First-principles data

the gas-phase dissociation ZnMe(hmds)⁻ → ZnMe + hmds⁻, hmds: bis(trimethylsilyl)amido / ωB97M-V//ωB97X-D3(BJ) (remark: not checked against measurements; the ion is at best metastable) / ΔE of dissociation at 0 K 1.34 eV
pristine (0001) facet of Ru, ordered monolayer of the thiol C10H5F17S (R-SH → RS* + ½ H2, R = 1H,1H,2H,2H-perfluorodecyl), 2.65 molecules/nm², 1 per cell / optB88-vdW on rev-vdW-DF2 geometries (remark: not checked against measurements) / reaction energy per molecule relative to the uncoated surface and gas-phase molecules (negative = favorable) -3.19 eV
4H-SiC(11-20) with all other sites capped by H, reaction PH3(g) → PH2* + H* (dissociative adsorption; PH2 goes to the Si atom and H to the C atom) at two bonded surface atoms (bare Si and bare C), 1.07 nm² slab cell / RPBE//r2SCAN+rVV10 (remark: r2SCAN+rVV10 missed its lab check on barriers) / surface reaction barrier from the adsorbed reactant, E_act 0.55 eV / transition-state energy relative to the separated reactants 0.32 eV / barrier for the reverse reaction 2.58 eV
a-InGaZnO (In:Ga:Zn = 1:2:1), In atom (bonded to 6 O; 3.58 Å from the defect) at an O vacancy holding two H (charge 0; as two H on metals; the missing O was bonded to 1 Ga and 3 Zn; nearest metals Zn at 1.7 Å, Zn at 1.9 Å, Zn at 1.9 Å, Ga at 2.4 Å and In at 3.5 Å) / r²SCAN (remark: not checked against measurements; a learned potential made the glass; includes a lasting rearrangement of the glass; with the core hole its sign may differ) / initial-state In 1s core-level binding energy shift relative to the In average in the defect-free film -0.21 eV / In 1s binding energy shift without final-state effects, relative to the same atom in the absence of the defect -0.08 eV
low-density amorphous InGaZnO4 (4.75 g/cm³), In atom (neighbours O at 2.09, 2.09, 2.14, 2.15 and 2.20 Å; nearest metal Ga at 2.79 Å; 4.57 Å from the defect) at an O vacancy (charge +1; the missing O was bonded to 1 In and 2 Ga; nearest metals Ga at 1.9 Å, In at 2.2 Å, Ga at 2.6 Å, Zn at 3.2 Å and Zn at 3.3 Å) / HSE06 on r2SCAN geometries (remark: a learned potential made the glass; this form is never the stable one in HSE06) / s contribution to the local spin moment in the PAW sphere 0.005 electrons / p component of the local spin magnetization in the PAW sphere 0.002 electrons / d spin density integrated over the atom's PAW sphere 0.001 electrons
the reaction HCO* → CO* + H* on Si/Ti-terminated C54-TiSi2(131) (axes a < b < c) / r2SCAN+rVV10//rev-vdW-DF2 (remark: the same calculation in rev-vdW-DF2 missed its lab check) / activation energy (Ea) relative to the adsorbed reactant state 0.69 eV
rutile-type TiO2 with 1 Mg and 2 Sb substituted on the Ti sublattice per 8-formula-unit cell, Imm2 symmetry, lowest in energy of the configurations tested, relaxed at zero stress, axes as in ideal rutile (a ≤ b) / PBEsol on r2SCAN+rVV10 geometries (remark: not checked against measurements) / average magnesium Born charge along a 2.35 e / mean Born charge of magnesium in the b direction 2.35 e / avg. Mg Born effective charge (BEC, cc component) 2.67 e / average oxygen Born charge along a -2.57 e / mean Born charge of oxygen in the b direction -2.57 e / avg. O Born effective charge (BEC, cc component) -2.85 e
β-Si3N4(0001) with 6.0 OH and 6.0 NH per nm², reaction MoF6 → MoF5* + F* (opening one of the surface's Si-N bonds), 1.50 nm² cell, gas at 10 Pa / transition-state theory on HSE06-D3(BJ)//r2SCAN+rVV10 (remark: r2SCAN+rVV10 missed its lab check on sticking probabilities; a lower path may exist; includes a surface proton's move; other bonds change too; the product can fall back, so it assumes a further step that takes 1 s; the slab has a lower form; with estimated vibrations) / log10 of the site-normalized net reaction rate in s⁻¹ at 150 °C, with competing channels neglected -29.3 / log10 of the site-normalized net reaction rate in s⁻¹ at 250 °C, with competing channels neglected -23.8 / log10 of the site-normalized net reaction rate in s⁻¹ at 350 °C, with competing channels neglected -21.1 / log10 of the site-normalized net reaction rate in s⁻¹ at 450 °C, with competing channels neglected -20.0
gallium monophosphide, P-site O paired with Ga-site Zn, spin magnetic moments of 1 and 0 μB in charge states -1 and -2, respectively / HISS (remark: one charge is never the lowest (negative U); the pair isn't bound at some charges; this method missed its lab check) / (−2/−1) charge transition level above the VBM 2.21 eV / (−2/−1) charge transition level below the CBM 0.33 eV
platinum cluster containing 6 atoms, supported on aluminum(111), most stable structure located, not reacted with the substrate / GGA-PBEsol (remark: the same calculation in r2SCAN+rVV10 missed its lab check; a larger cell may hold a lower, longer shape; rests on an intact structure that is metastable against reacting with the surface; the program warned about an electronic state; a cluster reacted with the surface in this method) / Eb = (E_slab + n E_atom − E_cluster/slab)/n 6.89 eV
rupture of the silicon–oxygen bond of the low-k organosilicate model compound Si(OSiH3)2(CH3)-OSiH3 by the HF2⁻ anion in an aqueous medium, microsolvated by 3 extra waters, 1 mol/L etchant, associative route / ωB97M-V/SMD//B3LYP-D4 (remark: this method missed its lab check) / ΔE_elec of the reactant complex vs. separated reactants -29.6 kJ mol⁻¹ / electronic energy ΔE of the first TS (formation of the silicon-fluorine bond) with the isolated reactants as zero -12.3 kJ mol⁻¹ / Eel(adduct intermediate) − Eel(separated reactants) -23.6 kJ mol⁻¹ / electronic energy of TS2 (Si-O bond cleavage and H transfer) relative to the separated reactants -7.5 kJ mol⁻¹ / Eel(product complex) − Eel(separated reactants) -33.1 kJ mol⁻¹
Al3Sc (Pm-3m), N trapped at a vacancy of Sc, N next to 4 Al and 1 Sc / PBEsol on rescaled r2SCAN geometries (remark: not checked against measurements) / vacancy trapping energy of interstitial nitrogen neglecting zero-point energy (positive when trapping is favorable) 0.20 eV / Eb(N–vacancy) for interstitial N (positive = bound, incl. r²SCAN ZPE) 0.19 eV
O at an interstitial site in a-Ga2O3, at a site where it relaxes in charge state 0 to a peroxide ion, with O–Ga bonds of 1.88 and 2.15 Å on one O and 1.98 and 2.08 Å on the other / r²SCAN (remark: a learned potential made the glass; not checked against measurements, and a related check on crystals missed; a single hole may be bound too weakly; one site in one model) / (−1/0) charge transition level below the CBM 1.46 eV / (−2/−1) charge transition level below the CBM 1.50 eV / (−1/0) charge transition level above the VBM 0.82 eV / (−2/−1) charge transition level above the VBM 0.78 eV
gas-phase dissociative electron attachment e⁻ + Sb(iPr)Cl2 → Sb(iPr)Cl + Cl⁻ / ωB97M-V//ωB97X-D3(BJ) (remark: not checked against measurements) / thermochemical onset at 0 K -0.12 eV
gas-phase dissociative electron attachment e⁻ + Ge(O)Me → GeO + CH3⁻ / PBE0-D3(BJ)//ωB97X-D3(BJ) (remark: not checked against measurements) / thermochemical onset at 0 K 0.77 eV
w-AlN with Be at 12.5% of the metal sites and charge-balancing vacancies at 4.17% of the N sites, zero external stress, random alloy modelled by one Al42Be6N46 SQS, no domain walls / GGA-PBEsol (remark: not checked against measurements) / stiffness coefficient C11 341 GPa / stiffness coefficient C12 127 GPa / stiffness coefficient C13 102 GPa / stiffness coefficient C33 318 GPa / stiffness coefficient C44 100 GPa
HfZrO4 (Cmmm), Y on Zr's site, in the growth that favours it most, with chemical potentials relative to the elements of -8.3 eV for Y and -9.04 eV for Zr / r2SCAN with HSE06 band edges + a polaron self-interaction correction (remark: the host itself is unstable; the chemical potentials are unsure; not checked against measurements) / formation energy at the VBM for charge state 0 2.07 eV
hafnium(IV) oxide (P21/c), baddeleyite phase, a < b < c, β = 100°, uniaxial compression along [100], all other stress components relaxed / r²SCAN / minimum phonon frequency over q-points commensurate with a small supercell at a compressive strain of 10% (excluding acoustic modes at Γ, imaginary given as negative) 2.20 THz
carbon (Fd-3m), Ca on a lattice site / r2SCAN with HSE06 band edges (remark: an unsure finite-size correction; the host's gap may be too narrow) / (+1/+2) charge transition level above the VBM 0.99 eV / (+1/+2) charge transition level below the CBM 4.31 eV
single Ga dopant replacing a host atom 4.6 Å under the Mo(100) surface / RPBE on rescaled rev-vdW-DF2 geometries (remark: the same calculation in rev-vdW-DF2 missed its lab check on pure metals; run without spin, though it may be magnetic) / ΔE for host + GaH3(g) → host with Ga in place of one Mo + 3/2 H2(g) + Mo(s) -0.84 eV
bare Cu(111), tetrakis(dimethylamido)hafnium adsorbed on a full inhibitor layer of 1-hexyne (bound by BuCCH → C6H9* + ½ H2; 6.1 per nm²), less one molecule per cell,, 1.48 nm² cell / transition-state theory on r2SCAN+rVV10 (remark: not checked against measurements; the reference layer relaxed to a lower form; with estimated vibrations) / Arrhenius activation energy of molecular desorption at 250 °C 0.69 eV / log10(ν_des / s⁻¹) for desorption of the intact molecule at 250 °C 19.1 / log10 of the rate coefficient for molecular desorption in s⁻¹ at 150 °C 10.8 / log10 of the rate coefficient for molecular desorption in s⁻¹ at 250 °C 12.4
zinc-blende boron monophosphide (F-43m), B-site Ti / HSE / nearest-neighbour Ti–P distance, charge state +1 2.21 Å / off-center displacement of Ti (charge state +1) 0.86 Å
gas-phase reaction SrCp2 + NH3 → SrCp(NH2) + CpH / ωB97M(2)//ωB97M-V (remark: not checked against measurements; the saddle lies below the separated products; the barrier from the reactants' complex may be much higher) / ΔH‡ (298 K), one step, relative to separated reactants 96.7 kJ mol⁻¹
aluminium antimonide, Al-site C, charge state +1 / PBEsol (partly with r2SCAN force constants) + T-matrix (remark: not checked against measurements; the defect's scattering is probably a little low; a weak resonance can come from the cell's size) / phonon-scattering resonance frequency f_res 2.9 THz